According to r2SCAN, Ca<sub>6</sub>PtAu<sub>5</sub> (Cmmm) has a N(E<sub>F</sub>) including spin-orbit coupling of 0.59 per eV per atom.
According to r2SCAN, Sr3Au6Ge2Si (P-3m1) has a N(E<sub>F</sub>) including spin-orbit coupling of 0.37 per eV per atom.
According to r2SCAN, WCrB<sub>2</sub> (Amm2) has a N(E<sub>F</sub>) including spin-orbit coupling of 0.53 per eV per atom and an atomization energy per atom with SOC of 6.26 eV atom⁻¹.
According to r2SCAN, PtSnP (P21/c) has a N(E<sub>F</sub>) including spin-orbit coupling of 0.02 per eV per atom.
At the r²SCAN+U level, Ba<sub>4</sub>Bi<sub>3</sub>CuO<sub>12</sub> (I4/mmm) shows a N(E<sub>F</sub>) including spin-orbit coupling of 0.06 per eV per atom.
According to r2SCAN, FeCo<sub>5</sub>Ir<sub>6</sub> (P2/m) has a N(E<sub>F</sub>) including spin-orbit coupling of 0.85 per eV per atom and an atomization energy per atom with SOC of 5.48 eV atom⁻¹.
At the r2SCAN level, ScIrPtGa (Pmmm) shows a N(E<sub>F</sub>) including spin-orbit coupling of 0.39 per eV per atom.
According to r2SCAN, SrAg2ZnSn (Imm2) has a N(E<sub>F</sub>) including spin-orbit coupling of 0.30 per eV per atom.
According to r²SCAN+rVV10, Sc<sub>2</sub>SbTe (P4/mmm) has a N(E<sub>F</sub>) including spin-orbit coupling of 0.47 per eV per atom.
According to r2SCAN, Ba<sub>8</sub>IrPt<sub>2</sub>Au (Cmmm) has a N(E<sub>F</sub>) including spin-orbit coupling of 0.35 per eV per atom.
According to r2SCAN, UPt (Cmcm) has a N(E<sub>F</sub>) including spin-orbit coupling of 1.36 per eV per atom.
According to r2SCAN, HfPd3Zn2 (P-3m1) has a N(E<sub>F</sub>) including spin-orbit coupling of 0.45 per eV per atom.
At the r²SCAN+rVV10 level, CaIn2Bi5 (I4/mmm) shows a N(E<sub>F</sub>) including spin-orbit coupling of 0.65 per eV per atom.
According to r2SCAN, CuPdSnS<sub>4</sub> (Imma) has a N(E<sub>F</sub>) including spin-orbit coupling of 0.27 per eV per atom.
According to r2SCAN, NdAuGe (P6<sub>3</sub>mc) has a N(E<sub>F</sub>) including spin-orbit coupling of 0.26 per eV per atom.
According to r2SCAN, Ba<sub>6</sub>Rh<sub>2</sub>Pt (P-31m) has a N(E<sub>F</sub>) including spin-orbit coupling of 0.53 per eV per atom.